Crystal  Case  Functional  Remark  Isotropic ¹¹⁵In hyperfine coupling [MHz]  Principal ¹¹⁵In hyperfine value (smallest in size) [MHz]  Principal ¹¹⁵In hyperfine value (middle in size) [MHz]  Principal ¹¹⁵In hyperfine value (largest in size) [MHz]
amorphous InGaZnO4 of low density (4.75 g/cm³)  In atom (neighbours O at 1.99, 2.06, 2.14, 2.14 and 2.51 Å; nearest metal In at 3.13 Å; 2.62 Å from the defect) at interstitial H (charge 0; as H on metal; nearest metals Zn at 1.7 Å, In at 2.6 Å, In at 2.8 Å, In at 3.0 Å and Ga at 3.2 Å)  HSE06 on r²SCAN geometries  a learned potential made the glass; the structure isn't a minimum in HSE06; this method's Ga and In couplings were 30 to 70% too small in two measured radicals; the isotropic part lacks core polarization; this form is never the stable one in HSE06  -101  -98.0  -100  -105